With r²SCAN, we obtain for the (110) surface of Au5Zn2 (C2/c) (9.1 Å film) a γ_surf of 0.89 J/m².